Computed values

formula & symmetry & case & functional & result \\
\hline
tetragonal ordered BeZn$_{0.5}$Hg$_{0.5}$S$_{2}$ & P$\bar{4}$2m & +0.5% biaxial strain in the (001) plane & r2SCAN & static dielectric constant κ 10.2 \\
LaPd2Pt2Ag & Imm2 & - & PBEsol+DMFT & largest long-lived d-shell local moment in the paramagnetic state 0.038 μ_B; maximum equal-time d-shell moment 0.755 μ_B; ratio of the quasiparticle effective mass to the band mass 1.026 \\
LaTi2CoIr & Cmcm & - & r2SCAN+rVV10 & average volume per atom 18.6 Å3/atom \\
Au$_4$CaBaSi$_4$ & Cmmm & - & TM & average volume per atom 19.5 Å3/atom \\